Within DFT-r2SCAN, ZrPd4As2 in P42/mnm is found to have a σ_abs/V for a small spherical nanoparticle in water at λ = 400–700 nm of 18 μm²/μm³ and a σ_abs/V for a small spherical nanoparticle in water at λ = 700–1350 nm of 5.6 μm²/μm³. Mn2VSe3 in P21/m was studied in r2SCAN+rVV10, where its B/G equals 1.67, its vl equals 3.08 km/s, its transverse sound velocity equals 1.78 km/s, its average sound velocity equals 1.97 km/s, its Debye temperature TD equals 212 K and its theoretical minimum κL equals 0.48 W/(m·K). Within DFT-r2SCAN, NaYb(BH4)4 in C2/c is found to have a magnetic moment of 0.05 μB per atom. KBeSbSe3 in P21/m was studied in r2SCAN+rVV10, where its electron density-of-states effective mass equals 1.8 m₀, its conduction band effective density of states Nc at 300 K equals 6e+19 cm^-3, its E_CB2 − E_CB1 equals 0.48 eV, its hole eff. mass equals 1.0 m₀, its density-of-states mass md* for holes equals 3.0 m₀ and its effective valence band density of states (300 K) equals 1.3e+20 cm^-3.